formula & case & theory & remark & result \\
\hline
TiN(111), with a full layer of O in the places of the next N, and H on one O in three & reaction O-H* + Ru(dmbd)(CO)3 → O-Ru(CO)3(dmbd·H)* (Ru(dmbd)(CO)3 = tricarbonyl(2,3-dimethylbutadiene)ruthenium), 0.93 nm² cell & r2SCAN+rVV10 & not checked against measurements & reaction energy before product desorption, relative to the separated reactants -0.28 eV \\
aminated (001) surface of monoclinic HfO2 with bridging NH2 and OH densities of 3.8 and 3.8 nm⁻², respectively & reaction MoCl5 → MoCl4* + Cl*, lateral cell area: 1.06 nm² & rev-vdW-DF2//r2SCAN+rVV10 & not checked against measurements; the slab has a lower form & reaction energy before product desorption, relative to the separated reactants -1.49 eV \\
methylated a-SiO2 representing SiOCH, with surface densities of 2.8 nm⁻² for Si-CH3 and 1.4 nm⁻² for OH & reaction O-H* + Cu(hfac)2 → O-Cu(hfac)* + Hhfac (Cu(hfac)2 = bis(hexafluoroacetylacetonato)copper), lateral cell area: 2.90 nm² & rev-vdW-DF2//r2SCAN+rVV10 & not checked against measurements; one patch of a glass that a learned potential made; the slab may have a lower form & reaction energy from the separated reactants to the separated products 0.38 eV \\